| crystal | symmetry | case | method | remark | V_rel [Å³] | biaxial strain coefficient of the formation energy, (111) plane, tensile strain positive [meV/%] | formation energy change per unit tensile strain under [100] uniaxial stress [meV/%] |
|---|---|---|---|---|---|---|---|
| fcc Ir | Fm3̄m, no. 225 | substitutional Ru | RPBE | the same calculation in PBEsol missed its lab check | -0.8 | 23 | 7 |